First-principles data

orthorhombic PtNa2Te2 (Cmc21), I substituting for Te (I_Te) (5-fold site), 1 of 12 replaced by DFT-r2SCAN → substitution energy 0.66 eV
orthorhombic WNbTa2S8 (Pmm2), As substituting for S (As_S) (site 4 of 4), 1 of 32 replaced by r2SCAN+D3(BJ) → substitution energy 2.47 eV
tetragonal Sn3Nb4 (I4/mmm), Ga substituting for Sn (Ga_Sn) (14-fold site), 1 of 15 replaced by DFT-HSE06 (remark: doubtful) → substitution energy -0.22 eV
tetragonal CaSi3 (I4/mmm), Sc substituting for Ca (Sc_Ca) (17-fold site), 1 of 16 replaced by DFT-r2SCAN → substitution energy 0.17 eV
triclinic BiAs2S4 (P1), Ge substituting for Bi (Ge_Bi) (site 1 of 2), 1 of 4 replaced by PBEsol+D3(BJ) (remark: doubtful: it includes the strain energy of another functional's geometry) → substitution energy 0.73 eV
fergusonite NbYO4, Pd substituting for Nb (Pd_Nb), 1 of 8 replaced by r2SCAN+D3(BJ) → substitution energy 11.23 eV
MnFe (P-6m2), Al substituting for Fe, 1 in 18 by AM05 (remark: doubtful: it includes the strain energy of another functional's geometry) → substitution energy 0.05 eV
Hf2Zr2NbS10 (P3m1), I substituting for S (site 4 of 10), 1 in 30 by rMS-RPBEl (remark: doubtful: it includes the strain energy of another functional's geometry) → substitution energy 0.79 eV